First-principles data

r2SCAN predicts that In2AlN3 (P-3m1) (remark: doubtful: it includes the strain energy of another functional's geometry) has an E_form of -0.28 eV/atom. HSE06@PBE gives InAlO3 (R3m) (-0.75% biaxial strain in the (10-10) plane) a computed E_gap of 3.66 eV.